Simulation summary

When a C atom (in a molecule with no bond to the surface; bonded to H and 2 C) of intact adsorbed hexafluoroacetylacetone (enol) on a-SiO2 functionalized with OH at 4.1 groups/nm² (coverage 0.69 per nm²) is calculated with PBEsol ΔSCF on r²SCAN+rVV10 geometries (remark: its lab check passed, but had no case like this; one small patch, and a learned potential made the glass; the surface is metastable, as it has a lower form), the core-level C 1s binding energy (from the vacuum level of the adsorbate-free surface, calibrated to one measured line) is 291.11 eV.

We ran RPBE ΔSCF on r²SCAN+rVV10 geometries on a C atom (bonded to O and 2 C; C-O 1.32 Å, C-C 1.37 to 1.51 Å) of gaseous 2,2,6,6-tetramethyl-3,5-heptanedione (enol) (Hthd) (isolated molecule) and found that its core-level C 1s binding energy (from the vacuum level, calibrated to one measured line) is 291.99 eV and its core-level C 1s binding-energy shift (relative to C bonded to 4 H in gaseous CH4) is 1.15 eV.

When a C atom (in CH3N; bonded to 3 H and N) of the adsorbed product of the step NMe2* → NMe* + CH3* (earlier: NMe2 is adsorbed alone) on bare Ir(111) (coverage 0.98 per nm²) is calculated with PBEsol ΔSCF on r²SCAN+rVV10 geometries (remark: its lab check passed, but had no case like this; the product may have lower forms), the core-level C 1s binding energy (from the Fermi level, calibrated to one measured line) is 284.98 eV.

When a C atom (bonded to 3 H and C) of intact adsorbed EtOH on bare AlN(10-10) (coverage 1.08 per nm²) is calculated with r²SCAN ΔSCF on r²SCAN+rVV10 geometries (remark: its lab check passed, but had no case like this; at best metastable, as a reacted form is lower), the core-level C 1s binding energy (from the vacuum level of the adsorbate-free surface, calibrated to one measured line) is 290.67 eV.